C6H3FeN2O5 in No. 15
functional: r2SCAN+rVV10
formation energy per atom: -0.62 eV atom⁻¹

Nb12IrAl3 in Pmmm
functional: r2SCAN
formation energy per atom: -0.31 eV atom⁻¹

PuBr4 (plutonium tetrabromide) in No. 12
functional: r2SCAN+rVV10
formation energy per atom: -1.55 eV atom⁻¹

Ba2ZrMoO6 in No. 139
functional: r2SCAN+U
formation energy per atom: -3.16 eV atom⁻¹

CsNa2AgCl4 in No. 63
functional: r2SCAN+rVV10
formation energy per atom: -1.78 eV atom⁻¹

FeTi3Te6 in R-3
functional: r2SCAN
formation energy per atom: -0.68 eV atom⁻¹

C14H8N6S2 in No. 2
functional: r2SCAN+rVV10
formation energy per atom: 0.11 eV atom⁻¹

TlCu2RuCl8 in No. 2
functional: r2SCAN+rVV10
formation energy per atom: -0.85 eV atom⁻¹